{"formula": "zb-AlN:In,Lu with In on 8.33% and Lu on 8.33% of cation sites", "case": "stress-free, one quasi-random Al40In4Lu4N48 cell", "xc": "r²SCAN+rVV10", "crystal volume per cation-sublattice site [Å^3]": 22.40}